When GaPtBiO6 (space group P-31c) is calculated with r²SCAN, the single-crystal elastic constant C11 is 285 GPa, the single-crystal elastic constant C12 is 113 GPa, the single-crystal elastic constant C13 is 107 GPa, the single-crystal elastic constant C33 is 174 GPa, the single-crystal elastic constant C44 is 108 GPa and the single-crystal elastic constant C15 is 4.3 GPa.
When CrZr2Si2 (space group P4/mbm) is calculated with r²SCAN, the enthalpy of formation is -0.69 eV atom⁻¹.
When In10NiLa2 (space group I4/mmm) is calculated with r²SCAN, the enthalpy of formation is -0.35 eV atom⁻¹.
We ran r²SCAN on pentlandite-type RuCo8S8 and found that its fractional change in magnetic moment per fractional change in volume is 8.16 and its B is 126 GPa.
We ran r²SCAN on Cr2GaRbO8 (space group C2/m) and found that its density of states effective mass for electrons is 7.0 mₑ, its effective conduction band density of states (300 K) is 4.6e+20 per cm³, its energy separation to the next conduction band is 0.24 eV, its effective mass of holes is 3.3 mₑ, its hole DOS mass m_dh is 5.1 mₑ and its N_v at 300 K is 2.9e+20 per cm³.
We ran r²SCAN on Ir4VY2Si3 (space group P-4m2) and found that its ⟨V_Bader⟩(Y) is 14.4 Å³, its ⟨V_Bader⟩(V) is 10.4 Å³, its ⟨V_Bader⟩(Ir) is 23.7 Å³ and its ⟨V_Bader⟩(Si) is 11.2 Å³.
When CaCF (space group C2/m) is calculated with r²SCAN, the single-crystal elastic constant C44 is 14.8 GPa, the single-crystal elastic constant C55 is 52.9 GPa, the single-crystal elastic constant C66 is 24.5 GPa, the single-crystal elastic constant C15 is -12.1 GPa, the single-crystal elastic constant C25 is -6.3 GPa and the single-crystal elastic constant C35 is -12.1 GPa.
We ran r²SCAN on Ru4Am3BiO14 (space group R-3m) and found that its electron occupation of the 6s subshell per bismuth atom is 1.8, its Bi 6s-band center vs. E_F (occupied states) is -9.40 eV, its electron occupation of the 6p subshell per bismuth atom is 1.3, its Bi 6p-band center vs. E_F (occupied states) is -5.38 eV, its electron occupation of the 6d subshell per americium atom is 1.1 and its Am 6d-band center vs. E_F (occupied states) is -5.39 eV.